Simulation summary

compound; symmetry; case; method; result
Bi2Se2S; Pnma; -; AMSET without the carriers' screening of phonons (r2SCAN's bands fitted to HSE06's, with spin-orbit coupling); "μh (AMSET, 600 K) 4 cm2/V·s; (S²σ)_max for hole doping (AMSET, T = 600 K) 2.7 μW/(cm K²); p-type Seebeck coefficient S (10¹⁹ cm⁻³, 600 K, AMSET) 404 μV K⁻¹; maximum p-type thermoelectric figure of merit at 600 K (assumed κL) 0.15; second-best-axis μp at 600 K computed with AMSET 4 cm2/V·s; hole POP scattering rate at 600 K (undoped crystal) 307.2 per ps"
tetragonal zirconium germanide (Zr₂Ge); I4/mcm; (101) facet; DFT-r2SCAN; vacuum work function 3.36 eV
monoclinic silver zinc indium selenide (AgZnInSe₃); Cc; -; TASK; calculated Eg^dir − Eg (TASK) 0.00 eV
Zr5AlSb3; P63/mcm; -; Ziman's formula (on r2SCAN's electron-phonon coupling, with PBEsol's spin-orbit correction); relative increase in electron-phonon resistivity with temperature at room temperature in r²SCAN (spin-orbit correction included, if any) 0.364 % per K